Task: estimate the r²SCAN result for the 193Ir Mössbauer spectrum of ScMg3Ir8 (P3m1).
Answer: ⟨δ⟩ relative to Ir metal 1.04 mm/s

Task: estimate the r²SCAN result for the 193Ir Mössbauer effect in In1 Ir5 Mg2 Si2 (P4/mbm).
Answer: ⟨δ⟩ relative to Ir metal -0.59 mm/s

Q: What does r²SCAN give for the 193Ir Mössbauer spectrum of MgMo4Ir5 (P4/mmm)?
A: The ⟨δ⟩ relative to Ir metal is 0.96 mm/s.

Q: What does r²SCAN give for the 193Ir Mössbauer spectrum of VCrIr6 (P-6m2)?
A: The ⟨δ⟩ relative to Ir metal is 0.64 mm/s.